A statistically disordered mixed crystal of Gd0.5Y0.5VO3 in No. 62 was studied in r2SCAN+U, where its formation energy per atom equals -3.26 eV per atom.
A random alloy of BaY1.5La0.5PdO5 in P4/mbm was studied in DFT-r2SCAN, where its formation energy per atom equals -2.93 eV per atom.
Within r2SCAN+U, a statistically disordered mixed crystal of Y0.375Gd0.625TiO3 in No. 62 is found to have a formation energy per atom of -3.57 eV per atom.
Within DFT-r2SCAN, a random alloy of Gd1.5La0.5CuO4 in I4/mmm is found to have a formation energy per atom of -2.87 eV per atom.
A random alloy of SnSe1.939O0.061 in P-3m1 was studied in r2SCAN+rVV10, where its formation energy per atom equals -0.47 eV per atom.
Cu2 S3 Zr1 in No. 11 was studied in r2SCAN+rVV10, where its formation energy per atom equals -0.95 eV per atom.
Within DFT-r2SCAN, Ba2Ru7O18 in P-1 is found to have a formation energy per atom of -1.51 eV per atom.
Within DFT-r2SCAN, a statistically disordered mixed crystal of Ca0.375Sr0.625SiO3 in No. 2 is found to have a formation energy per atom of -3.25 eV per atom.